Simulation summary

Hf(NEtMe)4 adsorbed on amorphous Al2O3 with 7.2 OH per nm² (coverage 0.45 per nm², reacted: HfC12H33N4 (with H from the surface, on O)) was studied in rev-vdW-DF2//r²SCAN+rVV10 (remark: not checked against measurements; one small patch, and a learned potential made the glass; the surface is metastable, as it has a lower form; other products may be lower), where its ΔE<sub>ads</sub>, reactive, from the gas phase (exothermic < 0) equals -2.25 eV.
An O atom (of a hydroxyl; neighbours Ga at 1.88 Å (which has 4 O), Zn at 2.03 Å (4 O), Zn at 2.14 Å (6 O); H at 1.020 Å; 1.02 Å from the defect) at interstitial H (charge +1; as a hydroxyl; nearest metals Ga at 2.3 Å, Ga at 2.3 Å, Zn at 2.7 Å, In at 2.8 Å and Zn at 3.0 Å) in amorphous multicomponent oxide with In, Ga and Zn cations in a mole ratio of 2:1:2 was studied in LAK with a full core hole on r²SCAN geometries (remark: such values missed their lab check; a learned potential made the glass), where its change in oxygen K-edge X-ray absorption onset energy from that of the same atom without the defect equals 1.26 eV and its O K-edge absorption centroid shift relative to the same atom without the defect equals 1.23 eV.
BuSH adsorbed on bare Si(100), with buckled dimers (p(2×2)) (undissociated, 0.85 molecules/nm²) was studied in HSE06-D3//r²SCAN+rVV10 (remark: the same calculation in r2SCAN+rVV10 missed its lab check), where its E<sub>ads</sub> (negative for stable adsorption) equals -1.70 eV.
a shorted KNbO<sub>3</sub> FeCAP (P4mm phase, (001) orientation) with SrO-terminated SrNbO<sub>3</sub>(001) on both sides (t<sub>FE</sub> = 17 cation layers, NbO<sub>2</sub>-terminated, cubic perovskite SrNbO<sub>3</sub> strained to the FE lattice, sharp interfaces, single domain) was studied in RPBE on r²SCAN+rVV10 geometries (remark: not checked against measurements; sensitive to the k-mesh; carriers spilled into the film in r2SCAN+rVV10, so barriers and fields reflect a pinned band edge, not the interface; rough, as the potential in the film isn't linear), where its normal component of the electric field within the film (negative if directed against the polarisation) equals 0.3 MV/cm.
wurtzite GaN co-doped with Ca (4.17% of cation sites) and Nb (2.08% of cation sites) (zero external stress, random alloy modelled by one Ga<sub>45</sub>Ca<sub>2</sub>NbN<sub>48</sub> SQS) was studied in r²SCAN+rVV10, where its effective coordination number (ECN) of Ga equals 4.0, its mean Ga bond length equals 1.947 Å, its effective coordination number (ECN) of Ca equals 4.0, its mean Ca bond length equals 2.236 Å, its effective coordination number (ECN) of Nb equals 4.0 and its mean Nb bond length equals 1.952 Å.
Si<sub>Zr</sub>–C<sub>O</sub> in monoclinic ZrO<sub>2</sub> (charge +2, at a 3-fold site of O, C1 symmetry, local vibrational mode: the highest of 2) was studied in r²SCAN (remark: its lab check passed, but had no case like this), where its harmonic vibrational frequency equals 1032 cm⁻¹, its harmonic LVM frequency (defect carbon as ¹³C instead of ¹²C) equals 1006 cm⁻¹, its wavenumber ν̃ in the harmonic approximation (Si-30 replacing Si-28 on the defect's Si site) equals 1030 cm⁻¹ and its ω<sub>harm</sub> (¹⁶O→¹⁸O, one O at 1.42 Å from defect C) equals 1023 cm⁻¹.
Within DD-r²SCAN, v<sub>Zn</sub> in wurtzite ZnO (total spin moment of 2 μB in the 0 charge state and 1 μB in the -1 charge state) (remark: the carrier changes its orbital on the way; from an extrapolated curve; such barriers missed their lab check, and real ones can be far lower) is found to have a classical electron capture barrier at charge 0 from the configuration coordinate diagram of 0.30 eV.
Within r²SCAN, N on O's site next to Y on Hf's site in monoclinic HfO2 [P21/c] (charge +4, at a 3-fold site of O, C1 symmetry, local vibrational mode: the highest of 3, mainly a stretch of O-N) (remark: its lab check passed, but had no case like this) is found to have a change in harmonic vibrational frequency on ¹⁵N labelling of the ¹⁴N atom of the defect of -25.2 cm⁻¹ and a Δω<sub>harm</sub> (¹⁶O → ¹⁸O at an O site 1.25 Å from the defect N) of -31.0 cm⁻¹.
Within r²SCAN + SOC, BaSi [Cmcm] (r2SCAN cell and atomic positions, with b > a > c) is found to have a ballistic conductance per unit area across the (111) plane of 0.123 ×10¹⁵ S/m².
Within LAK on r²SCAN geometries, an O atom (bonded to 1 In, 2 Ga and 1 Zn; 3.44 Å from the defect) at interstitial H (charge -1; as a hydroxyl; nearest metals In at 2.5 Å, Ga at 2.6 Å, In at 2.8 Å, In at 2.8 Å and Zn at 2.9 Å) in a-InGaZnO<sub>4</sub> at a low density of 5.53 g/cm³ (remark: such values missed their lab check; a learned potential made the glass; it may ionize in a larger cell; metals trap two of the electrons, and in HSE06 such forms are almost never as stable as charge +1) is found to have a ¹⁷O QCC (C_Q) of 3.45 MHz.
Within LDA, the α-PbO<sub>2</sub>-type polymorph of TiO<sub>2</sub> with 2 substitutional Er (Ti site) and 1 O vacancy per 8 TiO<sub>2</sub> units (most stable arrangement identified, cell fully relaxed at 0 GPa) (remark: the same calculation in r2SCAN+rVV10 missed its lab check; the α-PbO2-type cell is probably only metastable; the α-PbO2-type cell is partly reconstructed; these methods wrongly put other TiO2 phases below rutile; the α-PbO2-type cell's phonons weren't tested) is found to have a ΔE vs. rutile of -123.9 meV per formula unit.
An In atom (neighbours O at 2.13, 2.18, 2.19 and 2.41 Å; H at 1.77 Å; nearest metal Zn at 3.23 Å; 1.77 Å from the defect) at an O vacancy holding one H (charge -1; as H on metal; the missing O was bonded to 2 In and 1 Ga; nearest metals In at 2.0 Å, In at 2.3 Å, Ga at 2.4 Å, Ga at 3.0 Å and Zn at 3.5 Å) in amorphous multicomponent oxide with In, Ga and Zn cations in a mole ratio of 3:1:2 was studied in HSE06 on r²SCAN geometries (remark: such values missed their lab check, which had only other elements; a learned potential made the glass; metals trap two of the electrons, and in HSE06 such forms are almost never as stable as charge +1; the sign means little, as η is near 1), where its quadrupole coupling constant C_Q of ¹¹⁵In equals 215 MHz and its quadrupolar asymmetry equals 0.95.
The reaction O-H* + HfCl4 → O-HfCl3* + HCl at a full inhibitor layer of bis(dimethylamino)dimethylsilane (bound by SiMe2(NMe2)2 + H* → SiC4H12N* + C2H7N; 2.1 per nm²), less one molecule per cell, on a-SiO<sub>2</sub> with an OH site density of 4.1 sites/nm² (lateral cell area 1.45 nm², under 10 Pa of gas) was studied in transition-state theory on optB88-vdW//r²SCAN+rVV10 (remark: not checked against measurements; an unconfirmed saddle; one patch of a glass that a learned potential made; the reference layer relaxed to a lower form; the slab has a lower form; with estimated vibrations), where its Arrhenius activation energy for reaction from the adsorbed state (250 °C) equals 0.60 eV, its log10 of the first-order rate constant for reaction of the adsorbed species, in s⁻¹, at 250 °C equals 7.3 and its log10 γ (γ = reaction probability per collision) at 250 °C equals -0.5.
Within B2GP-PLYP-D3(BJ)//ωB97X-D3(BJ), the gas-phase dissociative electron attachment e⁻ + RhCp(CNMe) → RhCp + CNMe⁻ (as loosely held pieces) (CNMe: methyl isocyanide) (remark: not checked against measurements; a ground state's spin is unsure) is found to have a reaction threshold energy from thermochemistry at 0 K of 2.20 eV.
Within r²SCAN-D4//ωB97X-D3(BJ), the gas-phase dissociative ionization e⁻ + SnH2(iPr) → SnH2 + iPr⁺ + 2 e⁻ (remark: not checked against measurements) is found to have a reaction threshold energy from thermochemistry at 0 K of 8.76 eV.
A full inhibitor layer of 1,2,4-triazole (bound by triazole + NH2* → C2H2N3* + NH3) on amorphous Si<sub>3</sub>N<sub>4</sub> with surface densities of 4.3 NH<sub>2</sub> and 4.3 NH per nm² (1.16 nm² supercell, coverage of 3.4 molecules/nm²) was studied in ωB97M-V//r²SCAN+rVV10 (remark: r2SCAN+rVV10 missed its lab check on layers' densities and losses; one patch of a glass that a learned potential made; the slab has a lower form; this layer may not form), where its mean ΔE<sub>r</sub> per molecule equals -0.28 eV and its adsorption reaction energy of the weakest-bound molecule in the layer (negative = exothermic) equals -0.01 eV.
Within r²SCAN, H on O's site in wurtzite BeO [P63mc] (charge -1, H relaxed off the site, like an interstitial beside a vacancy) is found to have a hydrogen–oxygen separation for the 3rd to 4th closest O atoms in the combined coordination environment of H and its starting site of 2.03 Å, a longitudinal spring constant between hydrogen and its 3rd through 4th nearest oxygen atoms among the neighbors of its relaxed and initial positions of 4.5 eV/Å², a 5th shortest H···O contact distance among O atoms adjacent to H or to its initial position of 2.14 Å, a H–O stretching force constant for the 5th nearest O among the neighbors of H and of its initial site of 3.4 eV/Å², a 4th shortest H···Be contact distance among Be atoms adjacent to H or to its initial position of 2.91 Å and a H–Be stretching force constant for the 4th nearest Be among the neighbors of H and of its initial site of 0.2 eV/Å².
N<sub>2</sub>H<sub>4</sub> on Mo(110) in the presence of preadsorbed Cp (1.7 × 10¹⁴ cm⁻²) (surface cell area 1.75 nm²) was studied in rev-vdW-DF2 (remark: this method missed its lab check on clean surfaces), where its adsorption energy (negative values indicate binding) equals -1.43 eV.
The reaction Si-O + HF → Si-F + H-O of one molecule with one Si-O bond in vitreous Zn<sub>2</sub>SiO<sub>4</sub> (one site chosen for a low-lying TS, bond length 1.6 Å, attacked Si neighbors: 4 O, leaving O neighbors: 1 Si + 1 Zn, Si–O–Zn angle: 109°) was studied in rev-vdW-DF2 on r²SCAN+rVV10 geometries (remark: barely checked against measurements; a learned potential made the glass; other bonds change too; probably about 0.2 eV too low, to judge by coupled cluster on molecules; the search is unsure in glasses with a metal; a higher saddle may lie on the way), where its E<sub>TS</sub> (vs. free gas + empty glass) equals -0.45 eV.
Within r²SCAN, fluorine interstitial (F_i) in amorphous Ga<sub>2</sub>O<sub>3</sub> (site occupied as fluoride at defect charge -1, F shared by two Ga cations 2.01 and 2.02 Å away, electron chemical potential at the CBM, ½F<sub>2</sub> reference state) (remark: a learned potential made the glass; not checked against measurements; one site in one model) is found to have a defect formation energy E^f[X^q] for q = -1 of -3.90 eV.
Within scalar-relativistic ωB97M-V, an isolated pair of neutral He and Ca atoms (lowest electronic state found, head-on collision, by centre-of-mass energy) (remark: not checked against measurements) is found to have an apsis of the collision at 1 eV of 1.890 Å, an apsis of the collision at 3 eV of 1.504 Å, an apsis of the collision at 10 eV of 1.168 Å, an apsis of the collision at 30 eV of 0.857 Å, an apsis of the collision at 100 eV of 0.557 Å and an apsis of the collision at 300 eV of 0.3668 Å.
gaseous ReI (name: rhenium monoiodide) was studied in ωB97M-V//ωB97X-D3(BJ) (remark: a ground state's spin is unsure), where its spin-state splitting E<sub>el</sub>(quintet) − E<sub>el</sub>(septet) equals 0.01 eV.
the gas-phase EI fragmentation GeH<sub>3</sub>(NH<sub>2</sub>) + e⁻ → [GeH<sub>2</sub>(NH<sub>2</sub>)]⁺ + H + 2e⁻ was studied in B2GP-PLYP-D3(BJ)//ωB97X-D3(BJ) (remark: not checked against measurements), where its reaction threshold energy from thermochemistry at 0 K equals 10.15 eV.
Within GGA-PBEsol, O migration by the interstitial mechanism in W [Im-3m] (path: the lowest for long-range travel) (remark: this method missed its lab check) is found to have a pressure derivative of the migration barrier, dE_m/dP of -0.5 Å3, a dE_m/dε for in-plane biaxial strain, (110) plane (ε > 0 in tension, min. over orientations) of -151 meV/%, a highest slope of migration energy vs. tensile biaxial strain in the (110) plane among hop orientations of 57 meV/%, a lower limit over orientations of the slope of hopping barrier versus tensile strain, uniaxial loading along [100] of -120 meV/% and an upper limit over orientations of the slope of hopping barrier versus tensile strain, uniaxial loading along [100] of 67 meV/%.